Compound  Symmetry  System  Theory  Phonon-limited resistivity at 77 K by Ziman's formula in r2SCAN, with any correction for spin-orbit coupling [μΩ cm]
HfTiC2  No. 166  -  the Boltzmann equation for a metal (r2SCAN, scaled by Ziman's formula, with PBEsol's spin-orbit correction)  0.82
Hf3O  No. 167  -  the Boltzmann equation for a metal (r2SCAN, scaled by Ziman's formula, with PBEsol's spin-orbit correction)  9.03
Zr5InPb3  P63/mcm  -  the Boltzmann equation for a metal (r2SCAN, scaled by Ziman's formula, with PBEsol's spin-orbit correction)  14.95
Ta6RhAu  No. 200  -  the Boltzmann equation for a metal (r2SCAN, scaled by Ziman's formula, with PBEsol's spin-orbit correction)  20.46
Ca5Ni2Sb  No. 140  -  the Boltzmann equation for a metal (r2SCAN, scaled by Ziman's formula, with PBEsol's spin-orbit correction)  12.38
Sc2SbS  No. 194  spin-orbit: if heavy  the Boltzmann equation for a metal (r2SCAN, scaled by Ziman's formula, with PBEsol's spin-orbit correction)  5.22
TiNiIr2  No. 123  -  the Boltzmann equation for a metal (r2SCAN, scaled by Ziman's formula, with PBEsol's spin-orbit correction)  1.80
WRu4Ga3  No. 166  -  the Boltzmann equation for a metal (r2SCAN, scaled by Ziman's formula, with PBEsol's spin-orbit correction)  2.98
Ta2NiAs  P21/m  -  the Boltzmann equation for a metal (r2SCAN, scaled by Ziman's formula, with PBEsol's spin-orbit correction)  7.35
Ta2MoB2  No. 127  -  the Boltzmann equation for a metal (r2SCAN, scaled by Ziman's formula, with PBEsol's spin-orbit correction)  2.16
RaTa7O9  No. 123  -  the Boltzmann equation for a metal (r2SCAN, scaled by Ziman's formula, with PBEsol's spin-orbit correction)  5.01
TaIr8  No. 139  -  the Boltzmann equation for a metal (r2SCAN, scaled by Ziman's formula, with PBEsol's spin-orbit correction)  3.72
SrAuGa  No. 44  -  the Boltzmann equation for a metal (r2SCAN, scaled by Ziman's formula, with PBEsol's spin-orbit correction)  9.76
Hf5Al2C3  R-3m  -  the Boltzmann equation for a metal (r2SCAN, scaled by Ziman's formula, with PBEsol's spin-orbit correction)  2.74
Y3SnC  No. 221  -  the Boltzmann equation for a metal (r2SCAN, scaled by Ziman's formula, with PBEsol's spin-orbit correction)  5.07
HfMoSi  No. 62  -  the Boltzmann equation for a metal (r2SCAN, scaled by Ziman's formula, with PBEsol's spin-orbit correction)  5.28
Sc4Sb3S  No. 65  -  the Boltzmann equation for a metal (r2SCAN, scaled by Ziman's formula, with PBEsol's spin-orbit correction)  3.77
TaNb2C2  No. 166  -  the Boltzmann equation for a metal (r2SCAN, scaled by Ziman's formula, with PBEsol's spin-orbit correction)  1.66
BiIn4Se3  I4/mmm  -  the Boltzmann equation for a metal (r2SCAN, scaled by Ziman's formula, with PBEsol's spin-orbit correction)  10.82
W2C  No. 60  -  the Boltzmann equation for a metal (r2SCAN, scaled by Ziman's formula, with PBEsol's spin-orbit correction)  7.47
Hf3Ru2  No. 139  spin-orbit: if heavy  the Boltzmann equation for a metal (r2SCAN, scaled by Ziman's formula, with PBEsol's spin-orbit correction)  3.26
LuMg2Ir  Cmcm  -  the Boltzmann equation for a metal (r2SCAN, scaled by Ziman's formula, with PBEsol's spin-orbit correction)  4.38
IrHgIn3  No. 221  -  the Boltzmann equation for a metal (r2SCAN, scaled by Ziman's formula, with PBEsol's spin-orbit correction)  13.64
Pd3Te2  No. 63  -  the Boltzmann equation for a metal (r2SCAN, scaled by Ziman's formula, with PBEsol's spin-orbit correction)  9.69
La3SbSe2  No. 71  -  the Boltzmann equation for a metal (r2SCAN, scaled by Ziman's formula, with PBEsol's spin-orbit correction)  4.64
NaZr3Te6  No. 162  spin-orbit: if heavy  the Boltzmann equation for a metal (r2SCAN, scaled by Ziman's formula, with PBEsol's spin-orbit correction)  19.09
LiRhBi2  No. 164  -  the Boltzmann equation for a metal (r2SCAN, scaled by Ziman's formula, with PBEsol's spin-orbit correction)  6.35
Hf3BeN  No. 63  -  the Boltzmann equation for a metal (r2SCAN, scaled by Ziman's formula, with PBEsol's spin-orbit correction)  8.75
TaAl2  I41/amd  spin-orbit: if heavy  the Boltzmann equation for a metal (r2SCAN, scaled by Ziman's formula, with PBEsol's spin-orbit correction)  7.00
HfZrCN  No. 160  -  the Boltzmann equation for a metal (r2SCAN, scaled by Ziman's formula, with PBEsol's spin-orbit correction)  0.94
Os7B3  No. 186  -  the Boltzmann equation for a metal (r2SCAN, scaled by Ziman's formula, with PBEsol's spin-orbit correction)  30.46
Sc3Hf2Sb3  No. 193  -  the Boltzmann equation for a metal (r2SCAN, scaled by Ziman's formula, with PBEsol's spin-orbit correction)  4.95